Computed values

PtNiCu3 [Imm2], (110)-oriented surface, 8.4 Å thick / r²SCAN / E_surf 1.61 J/m²
VPt7 [I4/mmm], (100)-oriented surface, 7.8 Å thick / HSE (remark: doubtful: it includes the strain energy of another functional's geometry) / E_surf 2.16 J/m²
Sr6RhSb2 [P-62m], (10-10)-oriented surface, 22.5 Å thick / GGA-PBEsol / E_surf 0.47 J/m²
double perovskite Sr2CuOsO6, (100)-oriented surface, 10.7 Å thick / SevenNet-0 (machine-learned potential) / E_surf 0.61 J/m²
Mn2Fe [C2/m], (100) surface, 4.3 Å film / GGA-PBEsol / E_surf 3.78 J/m²
LaCuO3 [Pbcm], (010) surface, 6.3 Å film / SevenNet-0 (machine-learned potential) / E_surf 0.83 J/m²
Na4CdAs2 [R-3m], (11-20) surface, 12.8 Å film / LDA (remark: doubtful: it includes the strain energy of another functional's geometry) / E_surf 0.43 J/m²
SrCa5S6 [C2/m], (010)-oriented surface, 12.1 Å thick / HSE / E_surf 1.00 J/m²
AuCuSn2 [R-3], (11-20)-oriented surface, 7.3 Å thick / HSE (remark: doubtful: it includes the strain energy of another functional's geometry) / E_surf 0.74 J/m²
InGa2As2Sb [Cm], (010)-oriented surface, 4.2 Å thick / WC (remark: doubtful: it includes the strain energy of another functional's geometry) / E_surf 0.50 J/m²
Co2Ge [Pnma], (100)-oriented surface, 4.9 Å thick / GGA-PBEsol / E_surf 1.65 J/m²
Ni3CuAl2 [Cmmm], (100)-oriented surface, 3.5 Å thick / LDA (remark: doubtful: it includes the strain energy of another functional's geometry) / E_surf 2.62 J/m²
Ru3Ni [P-6m2], (11-20)-oriented surface, 6.7 Å thick / HISS (remark: doubtful: it includes the strain energy of another functional's geometry) / E_surf 3.39 J/m²
K2CdSbH [P21/m], (100) surface, 7.1 Å film / vdW-DF2 / E_surf 0.21 J/m²
LiGeBiTe3 [P3m1], (11-20) surface, 6.4 Å film / vdW-DF3-opt2 (remark: doubtful: it includes the strain energy of another functional's geometry) / E_surf 0.54 J/m²
InGa3N3As [Cm], (010)-oriented surface, 3.5 Å thick / GGA-PBEsol / E_surf 0.37 J/m²
Cs2AgFeCl6 [Fm-3m], (110) surface, 10.7 Å film / r²SCAN (remark: not the ground state) / E_surf 0.24 J/m²
MgHg2Zn2Te5 [I-4m2], (100)-oriented surface, 4.5 Å thick / GGA-PBEsol / E_surf 0.22 J/m²
LiScSi2O6 [C2/c], (001) surface, 7.5 Å film / rigid-ion Morse (force field) / E_surf 1.82 J/m²
LaRuSi2 [P21/m], (010)-oriented surface, 6.1 Å thick / PET-MAD-S 1.6 (machine-learned potential) / E_surf 1.53 J/m²
LaYPdCu [F-43m], (110)-oriented surface, 7.5 Å thick / r2SCAN+SOC (remark: doubtful: it includes the strain energy of another functional's geometry) / E_surf 0.95 J/m²
PdNiSb [F-43m], (110)-oriented surface, 8.3 Å thick / r²SCAN / E_surf 1.17 J/m²
Ti6CBi2 [I4/mmm], (101) surface, 4.8 Å film / MACE-MPA-0 (machine-learned potential) / E_surf 1.06 J/m²
Sc4RhAu2Ag [R-3m], (10-10)-oriented surface, 5.4 Å thick / HISS (remark: doubtful: it includes the strain energy of another functional's geometry) / E_surf 1.39 J/m²
In6AsSb5 [Amm2], (010)-oriented surface, 8.9 Å thick / r²SCAN (remark: doubtful: it includes the strain energy of another functional's geometry) / E_surf 0.39 J/m²
KIO2F2 [Pca21], (100)-oriented surface, 12.4 Å thick / HSE / E_surf 0.21 J/m²
Rh3NiAl6 [P3m1], (11-20)-oriented surface, 8.2 Å thick / PET-OMat-S (machine-learned potential) / E_surf 1.53 J/m²
Hf3Ru2Ni [P4/mmm], (110)-oriented surface, 11.3 Å thick / optB86b-vdW (remark: doubtful: it includes the strain energy of another functional's geometry) / E_surf 2.29 J/m²
CoPtNiSi3 [R3m], (11-20)-oriented surface, 7.4 Å thick / BLYP (remark: doubtful: it includes the strain energy of another functional's geometry) / E_surf 0.89 J/m²
Zr2Ti2BiSb [I4mm], (100) surface, 6.0 Å film / r²SCAN / E_surf 1.62 J/m²
Fe2Co3 [R-3m], (0001)-oriented surface, 4.0 Å thick / SevenNet-l3i5 (machine-learned potential) / E_surf 2.32 J/m²
Sn2SbSe4 [Fdd2], (100)-oriented surface, 6.9 Å thick / PET-OMAD-S (machine-learned potential) / E_surf 0.33 J/m²